formula & space group & case & functional & remark & result \\
\hline
CoSi2 & Fm-3m & cleavage through a sheet of interstitial H in the (111) plane, fluorite-type structure, 2.05 H per nm² or 1 per 4 primitive cells of the plane, neutral cell, cut between atomic planes 1.53 Å apart, with Si outermost on both sides & r2SCAN+rVV10 on r2SCAN geometries & not checked against measurements & change in relaxed work of separation per H atom (bulk-to-surface segregation energy, negative if embrittling) -1.36 eV; relative change in relaxed cleavage energy compared with the pristine crystal -11.6 %; ideal work of separation to form two relaxed surfaces 3.40 J/m^2 \\
Nb & Im-3m, no. 229 & decohesion at a (110) layer of interstitial hydrogen atoms, H areal density 3.24 nm⁻², i.e. 1 per 4 in-plane primitive cells, uncharged cell, interlayer spacing 2.34 Å at the cut & PBEsol on rescaled r2SCAN geometries & - & change in relaxed work of separation per H atom (bulk-to-surface segregation energy, negative if embrittling) -0.50 eV; relative change in relaxed cleavage energy compared with the pristine crystal -5.7 % \\